According to ωB97X-D3(BJ), the reactant complex of the gas-phase abstraction Sc(Me-amd)3 + CH3 → Sc(CH3NC(CH3)NCH2)(Me-amd)2 + CH4 (doublet; Me-amd: N,N'-dimethylacetamidinate) has a distance between the C and H atoms whose bond is broken in the reaction of 1.11 Å, a MBO of the C–H bond that breaks in the reaction of 0.94, a C–H distance (bond formed in the reaction) of 3.00 Å and a MBO of the C–H bond that forms in the reaction of 0.00. At the r²SCAN on r²SCAN+rVV10 geometries level, one N2 molecule in amorphous InGaZnO4 (remark: not checked against measurements; a learned potential made the glass) shows a dissolution energy at the most favourable site (referenced to the free gas, negative for binding, 5-cell median) of 1.48 eV. At the rev-vdW-DF2 level, Zr(C2H4)Cl3(ads) → ZrCl3(ads) + C2H4(ads) on Al-terminated ZrAl3-type ZrAl3(110) shows a Zr-C bond length in the transition state (breaking bond) of 3.80 Å, a ν‡ (magnitude of the imaginary frequency, fixed slab) of 66 1/cm, a Bader charge on the adsorbate in the transition state (net) of -2.16 e and a zero-point energy correction to the forward activation energy of -0.03 eV. At the DD-RSH-CAM level, a Ta interstitial (Ta_i) in ordered Sc0.125Al0.875N (space group No. 8) (alloy with ordered site occupancies) shows a r_min(Ta–N), charge state q = 0 of 2.05 Å. According to r²SCAN, an O atom (bonded to 3 In and 1 Ga; 3.31 Å from the defect) at interstitial H (charge +1; as a hydroxyl; nearest metals Ga at 2.4 Å, In at 2.6 Å, Ga at 2.9 Å, In at 2.9 Å and In at 3.1 Å) in amorphous oxide of In and Ga in the atomic ratio 2:1 (remark: not checked against measurements; a learned potential made the glass; without the cell's charged background, about 0.2 eV higher per unit of positive charge; with the core hole its sign may differ) has an initial-state ΔBE(O 1s) vs. the O mean in the defect-free film of 0.58 eV and an initial-state O 1s core-level shift (CLS) from the same atom's binding energy in the pristine structure of 0.11 eV. According to HSE06-D3//r²SCAN+rVV10, OH adsorbed on hydroxylated monoclinic ZrO2(-111), with 2.3 terminal OH, 2.3 bridging OH and 2.3 H2O per nm² (coverage 0.75 per nm², intact) (remark: not checked against measurements) has an adsorption energy (negative if bound) of -1.15 eV. According to r²SCAN+rVV10, the band of the N-H stretch of weakly hydrogen-bonded NH2 bonded to Hf and Si (the lower in wavenumber of 2 such; one mode per cell) at the reacting site after the step N-H* + HfI4 → N-HfI3* + HI on β-Si3N4(0001) with 6.0 NH2 and 6.0 NH per nm² (1.5 nm² cell) (remark: such values missed their lab check in r2SCAN+rVV10; the product may have lower forms) has a harmonic frequency of 3275 1/cm and a harmonic wavenumber after deuteration (H → D) of 2382 1/cm. According to r²SCAN ΔSCF on r²SCAN+rVV10 geometries, an N atom (in C2H6N; bonded to 2 C, and to Ge of the surface) of reacted Ta(NMe2)5 (split into C8H24N4Ta (on Ge) and C2H6N (on Ge)) on bare Ge(100), with buckled dimers (p(2×2)) (coverage 0.78 per nm²) (remark: not checked against measurements; other products may be lower) has a N 1s core-level shift vs. N bonded to 2 C and Ta in gas-phase Ta(NMe2)5, averaged over 5 such atoms of -0.35 eV, an initial-state part of the N 1s shift relative to N bonded to 2 C and Ta in gaseous Ta(NMe2)5, a mean over 5 such atoms of 1.19 eV and a final-state (screening) part of the N 1s shift relative to N bonded to 2 C and Ta in gaseous Ta(NMe2)5, a mean over 5 such atoms of -1.54 eV.